Simulation summary

Calculations on a lone iridium adatom at an A step on Ir(111) whose edge has silicon in every second site with r2SCAN+rVV10 (remark: this method missed its lab check on metal adatoms; the added element's arrangement is assumed) yield an energy change on adsorbing a free atom at the step's foot (negative if bound) of -7.099 eV.

With r2SCAN+rVV10, we obtain for the band of the S-C stretch of CH2 bonded to C and S (mixed with the skeletal bend at Mo bonded to 10 Mo and S; one mode per cell) at the reacting site after the step EtSH → SEt* + H* (EtSH dissociates at a bond to H) on clean Mo(110) surface (computational cell 1.1 nm² in area) (remark: not checked against measurements; the product may have lower forms) an infrared band strength per cell for out-of-plane polarisation of 0.1 km/mol.

With RPBE//rev-vdW-DF2, we obtain for the reaction SiH3SiH2SiH2* → SiH2SiH2* + SiH3* on Si/Ti-terminated C54-TiSi2(131) (axes a < b < c) (remark: a bond is so stretched that an adsorbate may be little more than its pieces; the path may not begin at the reactant's pose) an energy barrier for the surface reaction from the adsorbed initial state of 0.53 eV.

Calculations on gaseous GeH(OH) (name: hydrido(hydroxo)germanium) with binary-encounter-Bethe (BEB) theory on Hartree-Fock orbitals with an ωB97M-V threshold (remark: not checked against measurements) yield a Maxwellian electron-impact ionization rate coefficient at Te = 2 eV of 2.6e-16 m³/s, a Maxwellian electron-impact ionization rate coefficient at Te = 3 eV of 1.8e-15 m³/s, a Maxwellian electron-impact ionization rate coefficient at Te = 5 eV of 9.8e-15 m³/s and a Maxwellian electron-impact ionization rate coefficient at Te = 10 eV of 4.5e-14 m³/s.

Calculations on ZnO (P63mc) with Zr on 2.78% of the Zn sites (1.2×10²¹ cm⁻³) (periodic array of neutral dopants, at the undoped r2SCAN lattice, no spin-orbit coupling) with TASK on r2SCAN geometries (remark: the same calculation in HSE06 missed its lab check) yield a conductivity effective mass along c (pristine host, rigid-band model, same electron density) of 0.528 m_0 and an optical mass tensor component normal to c for undoped host bands rigidly filled to the same electron density of 0.550 m_0.

With HSE06 on r2SCAN geometries, we obtain for a Ga atom (bonded to 4 O at 1.82 to 1.87 Å) in amorphous indium gallium zinc oxide with an atomic ratio of In:Ga:Zn = 3:1:2 (melt-quench model no. 3, without defects) (remark: such values missed their lab check; a learned potential made the glass) a ⁷¹Ga quadrupolar coupling constant C_Q of 14.3 MHz.

With HISS, we obtain for Si_N in β-Si3N4 (3-fold Si-coordinated N site, mean distance 1.73 Å, total magnetic moment 1 μB for q = +2 and 0 μB for q = +1) (remark: such values missed their lab check) a reorganization energy in charge state +2, from the optimized geometry of charge state +1 of 0.84 eV, a dimensionless Huang–Rhys coupling constant S for the defect relaxing in charge state +2 from its charge +1 geometry of 12, an effective vibrational quantum ħΩ at charge +2 along the generalized coordinate Q between charge states +2 and +1 of 60 meV, a reorganization energy in charge state +1, from the optimized geometry of charge state +2 of 1.01 eV, a dimensionless Huang–Rhys coupling constant S for the defect relaxing in charge state +1 from its charge +2 geometry of 13 and an effective vibrational quantum ħΩ at charge +1 along the generalized coordinate Q between charge states +2 and +1 of 71 meV.

Calculations on wurtzite Al0.75Sc0.25N doped with 16.7% Ga on the cation sites ((0001) film, εxx = εyy = +2%, single SQS cell (Al28Sc12Ga8N48), single ferroelectric domain) with r2SCAN (remark: not checked against measurements) yield an e33 of 2.52 C m⁻², an e31 of -0.56 C m⁻², an e15 of -0.14 C m⁻² and an e31,eff of a substrate-clamped thin film of -1.93 C m⁻².